Simulation summary

With DFT (r2SCAN), we obtain for the Sr-Au compound SrAu [Cmcm, No. 63] a mean Bader atomic volume of strontium of 21.1 Å3 and a mean Bader atomic volume of gold of 37.9 Å3.
With DFT (r2SCAN), we obtain for the hafnium zirconium tantalum nitride HfZr₂TaN₄ [P2/m, No. 10] a Drude plasma energy ħΩ_p of 8.25 eV, a root mean square (RMS) electron velocity on the Fermi surface of 9.31 ×10⁵ m/s, a product of resistivity and mean free path of 6.97 ×10⁻¹⁶ Ω m², a minimum plasma energy ħω_p of 7.66 eV, a maximum plasma energy ħω_p of 8.55 eV and a ρ0λ along the best axis of 6.57 ×10⁻¹⁶ Ω m².
Calculations on the Pt-Cu-Al compound Pt₁₂Cu₃Al [P4/mmm, No. 123] with DFT (r2SCAN) yield a 5d orbital population per Pt atom (occupied states) of 9.0, a centroid of the occupied Pt 5d PDOS (EF = 0) of -3.51 eV, a 3d orbital population per Cu atom (occupied states) of 9.7, a centroid of the occupied Cu 3d PDOS (EF = 0) of -2.36 eV, a 3p orbital population per Al atom (occupied states) of 2.1 and a centroid of the occupied Al 3p PDOS (EF = 0) of -5.17 eV.
With DFT (r2SCAN), we obtain for the uranium boride UB₁₂ [Fm3̄m, No. 225] a dNN(B–B) of 1.69 Å and a shortest U–B bond length of 2.77 Å.
Calculations on the lithium terbium holmium selenide Li₃Tb₂HoSe₆ [C2/m, No. 12] with DFT (r2SCAN) yield a splitting of the top two valence bands of 0.02 eV.
With DFT (r2SCAN), we obtain for the Sr-Ga-Al compound Sr₃Ga₈Al₃ [Immm, No. 71] an E_form of -0.37 eV atom⁻¹.
With DFT (r2SCAN), we obtain for the Li-Sr compound Li₂Sr₃ [P4₂/mnm, No. 136] a small-sphere absorption in water over the 400–700 nm range of 107 μm²/μm³ and a small-sphere absorption in water over the 700–1350 nm range of 4.2 μm²/μm³.
With DFT (r2SCAN), we obtain for the Ti-Ta-Fe compound TiTaFe₄ [F4̄3m, No. 216] an ε2 at 0.5 eV excluding the intraband (Drude) term of 50, an ε2 at 0.75 eV excluding the intraband (Drude) term of 40, an ε2 at 1 eV excluding the intraband (Drude) term of 37, an ε2 at 1.25 eV excluding the intraband (Drude) term of 35, an ε2 at 1.5 eV excluding the intraband (Drude) term of 34 and an ε2 at 2 eV excluding the intraband (Drude) term of 32.